Calculated properties

Compound  Case  Theory  Nearest-neighbor distance from the molecule's Cl to surface Co [Å]  Nearest-neighbor distance from the molecule's Hf to surface O [Å]  Height of the precursor's Hf relative to the undisturbed layer's topmost non-H atom [Å]  net Bader charge of the adsorbed molecule [e]
wurtzite CoO(0001) with 5.7 bridging OH per nm² (a model of native cobalt oxide)  HfCl4 adsorbed on a full inhibitor layer of butylphosphonic acid (bound by BuPO3H2 → PC4H10O3* + H*; 2.8 per nm²), less one molecule per cell,, A = 1.40 nm² per cell  r2SCAN+rVV10  2.27  1.99  -3.1  -0.13